| Compound | Space group | System | Theory | Remark | Result |
|---|---|---|---|---|---|
| CuPt-ordered InGaP2 | - | +2% biaxial strain in the (0001) plane | PET-OMAD-S (machine-learned potential) | - | energy relative to the unstrained cell 8.077 meV/atom; mean in-plane stress, positive in tension 2.759 GPa |
| LuF3 | P-3m1 | +1.5% shear strain between [1-100] and [11-20] | PET-MAD-S 1.6 (machine-learned potential) | - | energy relative to the unstrained cell 0.514 meV/atom; shear stress 0.832 GPa |
| K3RbSeTe4 | Imm2 | -1% biaxial strain in the (001) plane | GGA-PBE | - | energy relative to the unstrained cell 1.027 meV/atom; mean in-plane stress, positive in tension -0.272 GPa |
| In2GaAl3P2N4 | P1 | +1.2% biaxial strain in the (001) plane | GGA-PBE | - | energy relative to the unstrained cell 2.997 meV/atom; mean in-plane stress, positive in tension 2.709 GPa |
| Ga3As2Sb | Imm2 | -2% biaxial strain in the (100) plane | MACE-MPA-0+D3(BJ) (machine-learned potential) | - | energy relative to the unstrained cell 7.778 meV/atom; mean in-plane stress, positive in tension -2.584 GPa |
| SrTiO3 | P4mm | -0.8% biaxial strain in the (001) plane | rigid-ion Morse (force field) | doubtful | energy relative to the unstrained cell 1.259 meV/atom; mean in-plane stress, positive in tension -2.139 GPa |
| C | - | sheet, +2.25% uniaxial strain in its plane, at right angles to a shortest lattice vector | SCC-DFTB+LJ (tight binding) | - | energy relative to the unstrained cell 15.93 meV/atom; uniaxial stress, positive in tension 8.470 N/m |
| L11 CoPt | R-3m | -1.5% uniaxial strain along [0001] | SevenNet-0 (machine-learned potential) | - | energy relative to the unstrained cell 2.405 meV/atom; uniaxial stress, positive in tension -3.700 GPa |
| luzonite-type In3GaAs4 | P-43m | -3% uniaxial strain along [110] | LDA | - | energy relative to the unstrained cell 5.860 meV/atom; uniaxial stress, positive in tension -2.515 GPa |
| WVS4 | - | sheet, -3% biaxial strain in its plane | PET-OMat-S (machine-learned potential) | - | energy relative to the unstrained cell 25.91 meV/atom; mean in-plane stress, positive in tension -4.732 N/m |
| Ga2PSb | P3m1 | +1% biaxial strain in the (0001) plane | SevenNet-0 (machine-learned potential) | - | energy relative to the unstrained cell 1.258 meV/atom; mean in-plane stress, positive in tension 0.792 GPa |
| Ge7Si3 | R3m | +1.5% uniaxial strain along [0001] | GGA-PBE | - | energy relative to the unstrained cell 2.203 meV/atom; uniaxial stress, positive in tension 2.088 GPa |
| In2AlAsSb2 | Pm | -0.5% biaxial strain in the (010) plane | GGA-PBE | - | energy relative to the unstrained cell 0.458 meV/atom; mean in-plane stress, positive in tension -0.454 GPa |
| niccolite (NiAs) | - | -1% biaxial strain in the (10-10) plane | PET-OMat-S (machine-learned potential) | - | energy relative to the unstrained cell 1.604 meV/atom; mean in-plane stress, positive in tension -1.775 GPa |
| HfPtSi | Pnma | -3% uniaxial strain along [001] | GGA-PBEsol | - | energy relative to the unstrained cell 14.64 meV/atom; uniaxial stress, positive in tension -9.986 GPa |
| WMoN2 | Pmm2 | -3.6% uniaxial strain along [001], other dimensions held | MACE-MPA-0 (machine-learned potential) | - | energy relative to the unstrained cell 30.70 meV/atom; uniaxial stress, positive in tension -29.64 GPa |
| W3MoS8 | P-6m2 | -3% biaxial strain in the (0001) plane | PBE+D3(BJ) | - | energy relative to the unstrained cell 31.56 meV/atom; mean in-plane stress, positive in tension -10.05 GPa |
| Ge2SiC | Cm | +4.5% uniaxial strain along [001] | PET-MAD-S 1.6 (machine-learned potential) | - | energy relative to the unstrained cell 18.45 meV/atom; uniaxial stress, positive in tension 7.948 GPa |
| Al5PAs4 | I-4 | -4.5% biaxial strain in the (001) plane | GGA-PBEsol | - | energy relative to the unstrained cell 34.80 meV/atom; mean in-plane stress, positive in tension -5.782 GPa |
| trigonal Te | - | -2.4% biaxial strain in the (0001) plane | r2SCAN+D3(BJ) | - | energy relative to the unstrained cell 3.781 meV/atom; mean in-plane stress, positive in tension -0.731 GPa |
| cubic BaZrO3 | Pm-3m | -1% uniaxial strain along [111] | MACE-MPA-0 (machine-learned potential) | - | energy relative to the unstrained cell 0.957 meV/atom; uniaxial stress, positive in tension -1.995 GPa |
| Cr3Si-type Nb3Sb | - | +2% uniaxial strain along [110], other dimensions held | PET-MAD-S 1.6 (machine-learned potential) | - | energy relative to the unstrained cell 5.710 meV/atom; uniaxial stress, positive in tension 4.830 GPa |
| Mo4Se5Te3 | P3m1 | +2.4% biaxial strain in the (0001) plane | PET-OMat-S+D3(BJ) (machine-learned potential) | - | energy relative to the unstrained cell 14.49 meV/atom; mean in-plane stress, positive in tension 4.264 GPa |
| SiGe | Cm | +1.2% biaxial strain in the (001) plane | GGA-PBEsol | - | energy relative to the unstrained cell 3.156 meV/atom; mean in-plane stress, positive in tension 1.939 GPa |
| Ni5Al3 | Cmmm | -3% biaxial strain in the (001) plane | GGA-PBEsol | doubtful | energy relative to the unstrained cell 20.92 meV/atom |
| cubic Cs3AlF6 | Fm-3m | -0.5% uniaxial strain along [110] | GGA-PBEsol | - | energy relative to the unstrained cell 0.047 meV/atom; uniaxial stress, positive in tension -0.073 GPa |
| Cd3SSe2 | Cm | -1.5% uniaxial strain along [001], other dimensions held | MACE-MPA-0 (machine-learned potential) | - | energy relative to the unstrained cell 1.532 meV/atom; uniaxial stress, positive in tension -1.142 GPa |
| SnMgO2 | Imma | +3% biaxial strain in the (001) plane | rev-vdW-DF2 | - | energy relative to the unstrained cell 16.31 meV/atom; mean in-plane stress, positive in tension 5.220 GPa |
| Ga2AlP2As | P3m1 | -1% uniaxial strain along [1-100] | GGA-PBEsol | - | energy relative to the unstrained cell 0.853 meV/atom; uniaxial stress, positive in tension -1.239 GPa |
| CdZn4S5 | R3m | -2.4% biaxial strain in the (0001) plane | GGA-PBEsol | - | energy relative to the unstrained cell 11.00 meV/atom; mean in-plane stress, positive in tension -3.521 GPa |
| Sr2TiSnO6 | P4/mmm | -0.5% uniaxial strain along [100] | MACE-MPA-0 (machine-learned potential) | - | energy relative to the unstrained cell 0.237 meV/atom; uniaxial stress, positive in tension -1.177 GPa |
| InAlP2 | P-4m2 | +2% uniaxial strain along [001], other dimensions held | GFN1-xTB (tight binding) | - | energy relative to the unstrained cell 2.652 meV/atom; uniaxial stress, positive in tension 1.771 GPa |